ScHfPd4Si2 in Amm2, orthorhombic | r²SCAN (remark: metallic, and in good metals electrons carry most of the heat) | B/G ratio 2.46 | longitudinal sound velocity 5.32 km/s | transverse sound velocity 2.73 km/s | v_m 3.06 km/s | θ_D 363 K | glass limit of κ_lat 0.95 W/m·K
RbYb(SO4)2 in P2/c, monoclinic | r²SCAN | J_s 0.068 T